Computed values

| Compound | System | Theory | d(W–Br) for the bond broken by the reaction [Å] | W-Br MBO (bond broken on reaction) | d(H–P) for the bond broken by the reaction [Å] | H-P MBO (bond broken on reaction) | W-P bond distance (bond that forms during the reaction) [Å] | W–P Mayer BO (bond made in the reaction) |
|---|---|---|---|---|---|---|---|---|
| initial complex formed between WBr₅ and PH₃ in the gas phase before protolytic cleavage to W(PH₂)Br₄ and HBr | total electron spin 1/2 | ωB97X-D3(BJ) | 2.46 | 1.05 | 1.40 | 0.95 | 2.54 | 0.69 |